Computed values

Within GLLB-SC, vacancy-ordered double perovskite cesium tellurium chloride ((001) biaxial strain, ε = +2%) is found to have an electron band mass of 0.84 m0. Within LDA, Mg3Zn5S8 (space group Pm) (-2% biaxial strain in the (100) plane) is found to have an electron band mass of 0.19 m0. Within GGA-PBEsol, monoclinic CdSe2O5 (space group C2/c) is found to have an electron band mass of 0.81 m0. monoclinic BaPbN2C2S2Cl2 (space group Pm) (under uniaxial strain of -1.6% in the [010] direction) was studied in WC, where its electron band mass equals 0.82 m0. rhombohedral BaAl2TiO6 (space group R32) was studied in r²SCAN+D3(BJ)-ATM, where its electron band mass equals 1.08 m0. Within GGA-PBEsol, LuNbO4 (space group P-4m2) (remark: doubtful) is found to have an electron band mass of 0.60 m0. Experimentally, SiO2 (amorphous) has an electron mass of 0.5 m_e (film, tunnelling effective mass, thermally grown thin oxide, Fowler-Nordheim tunnelling). quartz (silica) (space group P3121) ((0001) biaxial strain, ε = -1.5%) was studied in vdW-DF-cx, where its electron band mass equals 0.49 m0. orthorhombic Hf3SnO8 (space group Pmm2) was studied in GGA-PBE, where its electron band mass equals 0.45 m0. Within GGA-PBEsol, rhombohedral Cd5S3Se2 (space group R3m) is found to have an electron band mass of 0.08 m0. Within PW91, orthorhombic Ga6NP5 (space group C222) ((001) biaxial strain, ε = -1.2%) (remark: doubtful) is found to have an electron band mass of 0.11 m0. Within GGA-PBE, trigonal Zn3S2Te (space group P3m1) (remark: doubtful: the gap is so narrow that the bands may be inverted) is found to have an electron band mass of 0.11 m0. Within r²SCAN+D3(BJ), K2CdH2Br2 (space group P4/mmm) is found to have an electron band mass of 0.49 m0. rutile germanium dioxide ((100) biaxial strain, ε = +1%) was studied in GGA-PBEsol, where its electron band mass equals 0.22 m0. orthorhombic GeZrO4 (space group Cmmm) was studied in PW91, where its electron band mass equals 0.33 m0. orthorhombic InB3N2As2 (space group Imm2) was studied in r²SCAN+D3(BJ), where its electron band mass equals 0.72 m0. orthorhombic LiCuO (space group Cmme) was studied in GGA-PBE, where its electron band mass equals 0.55 m0. Within GGA-PBEsol, monoclinic Ta3NbO10 (space group Pm) is found to have an electron band mass of 0.60 m0. tetragonal SnWO5 (space group I4mm) was studied in LDA+U, where its electron band mass equals 1.34 m0. Within GGA-PBEsol, monoclinic Cs2Ge2Cl3Br3 (space group Cm) (remark: doubtful: the gap is so narrow that the bands may be inverted) is found to have an electron band mass of 0.08 m0. Within r²SCAN, monoclinic sodium chromite (NaCrO2) (space group C2/m) is found to have an electron band mass of 1.60 m0. monoclinic HfPtS4 (space group P2/m) (under uniaxial strain of +0.8% in the [001] direction) was studied in LDA, where its electron band mass equals 0.42 m0. Within GLLB-SC, beta-TaNO (space group P21/c) (-3.6% uniaxial strain along [001]) is found to have an electron band mass of 1.03 m0. cubic Ca2PbZrO6 (space group Fm-3m) was studied in GGA-PBEsol, where its electron band mass equals 0.37 m0. Within GGA-PBEsol, Si5GeN8 (space group Cc) is found to have an electron band mass of 0.51 m0. Sc8AlInN10 (space group P4/m) (+4.5% shear strain between [110] and [001]) was studied in GGA-PBEsol (remark: doubtful), where its electron band mass equals 0.36 m0. monoclinic Sn2Ge6Se5Te3 (space group Pm) was studied in LDA (remark: doubtful), where its electron band mass equals 0.28 m0. Within LDA, tetragonal Ba3ZrHf2O9 (space group P4/mmm) (under uniaxial strain of +3% in the [001] direction) is found to have an electron band mass of 0.48 m0. monoclinic BaHg2Si2Se7 (space group Pc) ((001) biaxial strain, ε = +2%) was studied in GGA-PBE, where its electron band mass equals 0.33 m0. Within r²SCAN, monoclinic Sc4Y3N7 (space group C2/m) (remark: doubtful) is found to have an electron band mass of 0.23 m0. Within GGA-PBEsol, orthorhombic zinc selenite (ZnSeO3) (space group Pbca) (under uniaxial strain of +0.75% in the [100] direction) (remark: doubtful) is found to have an electron band mass of 0.95 m0. Within rev-vdW-DF2, trigonal ScGe2SbSe5 (space group P3m1) (remark: doubtful) is found to have an electron band mass of 0.60 m0. α-cristobalite-like carbon dioxide (space group P41212) ((001) biaxial strain, ε = -3.6%) was studied in GGA-PBEsol, where its electron band mass equals 0.85 m0.